[r²SCAN] near-interface V_O–N defect in the o-Hf0.5Zr0.5O2(100)/a-Al2O3 stack, 0.7 Å into the amorphous Al2O3 from interface 1 (remark: one site in one model; a metastable level in HSE06; the glass itself may hold the carrier; the defect moves or rebonds away from this site; includes a wider rearrangement of the stack; the same calculation in HSE06 missed its lab check): (+3/+2) charge transition level above the VBM of orthorhombic Hf0.5Zr0.5O2 = 0.74 eV
[r²SCAN] Hf on Si's site near the interface of orthorhombic Hf0.5Zr0.5O2(100) on amorphous SiO2, 1.2 Å into the amorphous SiO2 from interface 2, at a site bonded to 4 O (remark: one site in one model; a metastable level in HSE06; its rebonding leaves an atom further out short of a bond; the same calculation in HSE06 missed its lab check): (+1/0) charge transition level above the VBM of orthorhombic Hf0.5Zr0.5O2 = 0.23 eV